Simulation summary

Q: What does r²SCAN+rVV10 give for CaGa2As2(11-20) covered by Ag(110) (remark: this method failed a lab check: work of separation)?
A: The work of separation is 1.39 J/m².

Task: estimate the r²SCAN+rVV10 result for NdOBr(001) covered by Cu2ZnSiTe4(110), lattice match 2.
Answer: work of separation 0.192 J/m², shortest distance across 2.50 Å and interface dipole 0.591 eV

Task: estimate the r²SCAN+rVV10 result for La2Zr2O7(110) covered by YAlO3(001).
Answer: work of separation 1.20 J/m², shortest distance across 1.94 Å and interface dipole 0.379 eV

Task: estimate the r²SCAN+rVV10 result for P6/mmm SrPd5(0001) on C2/c Ta2O5(100) (remark: this method failed a lab check: work of separation).
Answer: work of separation 1.41 J/m²

Q: What does r²SCAN+rVV10 give for CaAl4O7(100) covered by AuSn(10-10) (remark: this method failed a lab check: work of separation)?
A: The work of separation is 0.651 J/m².

Task: estimate the r²SCAN+rVV10 result for P63/mmc NbSe2(0001) on Im-3m Mo(110).
Answer: work of separation 2.23 J/m², shortest distance across 2.54 Å and contact potential 1.06 eV

Task: estimate the r²SCAN+rVV10 result for SnO(001) covered by Mo2B(001) (remark: this method failed a lab check: work of separation).
Answer: work of separation 1.64 J/m²

Q: What does r²SCAN+rVV10 give for CaO2(001) covered by AuSn(10-11) (remark: this method failed a lab check: work of separation)?
A: The work of separation is 1.64 J/m².

Task: estimate the r²SCAN+rVV10 result for Ge4As2Te7(0001) covered by GaSb(111)A.
Answer: work of separation 0.400 J/m², shortest distance across 2.72 Å and interface dipole 0.133 eV

Task: estimate the r²SCAN+rVV10 result for CaF2(111) covered by Ba3V2O8(0001).
Answer: work of separation 0.363 J/m², shortest distance across 2.46 Å and interface dipole -1.50 eV

Task: estimate the r²SCAN+rVV10 result for R-3m Sb(0001) on I-42d CaGeN2(110) (remark: this method failed a lab check: work of separation).
Answer: work of separation 0.611 J/m²

Q: What does r²SCAN+rVV10 give for P63/mmc Ti(0001) on Pbcn MgNb2O6(010), fit 2 (remark: this method failed a lab check: work of separation)?
A: The work of separation is 3.43 J/m².

Q: What does r²SCAN+rVV10 give for PtAs2(100) covered by BaHCl(001)?
A: The work of separation is 0.456 J/m², the shortest distance across is 3.10 Å and the interface dipole is -0.318 eV.

Q: What does r²SCAN+rVV10 give for I41/amd Sn(101) on I4/mmm MoSi2(001), fit 4?
A: The work of separation is 1.62 J/m², the shortest distance across is 2.62 Å and the contact potential is -0.140 eV.

Q: What does r²SCAN+rVV10 give for hexagonal CdSe(10-10) covered by Sr4P2O(101)?
A: The work of separation is 0.944 J/m², the shortest distance across is 2.46 Å and the interface dipole is -2.60 eV.

Q: What does r²SCAN+rVV10 give for IrGe(101) covered by Li(100)?
A: The work of separation is 2.51 J/m², the shortest distance across is 2.38 Å and the contact potential is -1.93 eV.